Calculated properties

With optB88-vdW//rev-vdW-DF2, we obtain for the reaction Pt(CH2CHCH2)2* → Pt(CH2CHCH2)* + CH2CHCH2* on Si-terminated PtSi(011) (axes b < a < c) precovered with 3.8 N(CH3)2 per nm² (surface cell area 1.58 nm²) (remark: the same calculation in rev-vdW-DF2 missed its lab check on clean surfaces' barriers) an intrinsic activation energy of the surface step, from the adsorbed reactant of 0.28 eV and an apparent activation energy relative to the gas-phase reactant of -1.73 eV.
Calculations on an ordered monolayer of the phosphonic acid C8H19O3P (R-PO(OH)2 → RPO3* + H2, R = octyl) on bare Ni(111) surface (4.81 molecules/nm², 1 per cell) with optB88-vdW on rev-vdW-DF2 geometries (remark: not checked against measurements; noisy by about 0.05 eV) yield a work function Φ of the uncoated substrate of 5.39 eV.
With rev-vdW-DF2//r2SCAN+rVV10, we obtain for a neutral Al atom on Si's site in H-covered 3C-SiC(001) 2×1 surface (1.52 nm² surface cell) (remark: r2SCAN+rVV10 missed its lab check; a carrier lies partly on the slab's underside; its electronic state is in doubt) a layer-9-to-layer-3 segregation energy, beneath-dimer-row position, negative values favour segregation of -0.03 eV.
Calculations on a substrate-free TiO2 film (tetragonal rutile, P42/mnm) with (110) orientation and 6 layers of cations (2×1 lateral cell (38 Å²), no adsorbates, 1 substitutional Ce at Ti sites, dopants in the film centre) with r2SCAN+rVV10 (remark: not checked against measurements) yield a solution energy (taking up fluorite CeO2 and giving off rutile TiO2) of 2.202 eV per Ce and an abs. change in face-to-face E_vac offset (doped vs. undoped) of 0.43 eV.
Calculations on the band of the bend of OH bonded to two Hf (the 2nd highest in wavenumber of 4 such; one mode per cell) at the reacting site after the step O-H* + O-Hf(OH)3* → (O)2Hf(OH)2* + H2O (earlier: HfCl4 binds at O-H and loses Cl as HCl, then H2O replaces the grafted group's Cl with OH, releasing HCl (three times)) on HfO2(-111) (monoclinic, hydroxylated, terminal OH 2.3/nm², bridging OH 2.3/nm²) (cell area 1.3 nm²) with DFT-PBEsol (remark: such values missed their lab check in r2SCAN+rVV10; the product may have lower forms) yield a harmonic vibrational frequency of 1018 1/cm.
Calculations on the band of the O-H stretch of hydrogen-bonded OH bonded to three Ti (the higher in wavenumber of 2 such; one mode per cell) at the reacting site after the step O-H* + MoO2Cl2 → O-MoO2Cl* + HCl on O-capped TiN(111), 1 ML O at next-layer N sites, H on one O in three (cell area 0.9 nm²) with rev-vdW-DF2 (remark: not checked against measurements; an idealized termination; the product may have lower forms) yield an IIR per cell (E ⊥ surface) of 9.8 km/mol.
With ωB97M-V//ωB97X-D3(BJ), we obtain for the gas-phase dissociative ionization e⁻ + SeCl(NHtBu) → SeCl⁺ + NHtBu + 2 e⁻ (remark: not checked against measurements) a thermodynamic threshold energy at 0 K of 11.84 eV.
With ωB97M-V/SMD//B3LYP-D4 with 12 explicit outer waters and a learned potential's vibrations, we obtain for the aqueous conversion of [Co(C6H5N3)(OH)(H2O)4]²⁺ (octahedral, singlet, ligand bound by 1 ring N, protonated at ring N) to [Co(C6H4N3)(H2O)5]²⁺ (octahedral, quintet, ligand bound by 1 ring N) (balanced by liquid water; ligand, in any protonation state: benzotriazole) (remark: not checked against measurements; unsure by about 10 kJ/mol) a change in standard Gibbs free energy at 25 °C of 33.0 kJ mol⁻¹.
Calculations on a Zn atom (bonded to 4 O; 3.74 Å from the defect) at an O vacancy with one H 2.6 Å away (charge -1; as H on metal; the missing O was bonded to 2 In and 1 Zn; the metals nearest to the vacant site are In at 1.5 Å, In at 1.9 Å, Zn at 3.3 Å, Zn at 3.4 Å and Zn at 3.5 Å) in low-density a-InGaZnO4 (ρ = 5.53 g/cm³) with LAK on r2SCAN geometries (remark: such values missed their lab check; a learned potential made the glass; the structure isn't a minimum in HSE06; metals trap two of the electrons, and in HSE06 such forms are almost never as stable as charge +1; the sign means little, as η is near 1) yield a ⁶⁷Zn quadrupole coupling constant (C_Q) of -17.9 MHz.
With r2SCAN+rVV10, we obtain for initially bare Au(100), after adsorbing 3.0 F per nm² (1.34 nm² cell) (remark: from a provisional projection) a mean ICOHP of the intact Au–Au back bonds before modification, for surface Au bonded to 1 F of the added atoms of -0.71 eV and a mean ICOHP per intact Au–Au back bond in the modified surface, surface Au carrying 1 added F of -0.64 eV.
With dielectric-dependent range-separated hybrid r2SCAN, we obtain for substitutional Nb on the Se site in freestanding 2H-MoSe2 monolayer a most positive stable charge state of 1 e and a most negative stable charge state of -1 e.
Calculations on Pd substituting for Ge (Pd_Ge) in cristobalite-like GeSe2 (I-42d) (best-case growth conditions for incorporation, μ_Pd = -0.69 eV and μ_Ge = -0.63 eV with the elemental standard states as zero) with r2SCAN+rVV10 with HSE06 band edges (remark: not checked against measurements) yield a formation energy at the VBM for charge state +1 of 1.79 eV, a formation energy at the VBM for charge state 0 of 2.05 eV, a formation energy at the VBM for charge state -1 of 2.96 eV, a formation energy at the VBM for charge state -2 of 4.59 eV, a formation energy at the VBM for charge state -3 of 6.79 eV and a formation energy for EF in the middle of the band gap of 1.78 eV.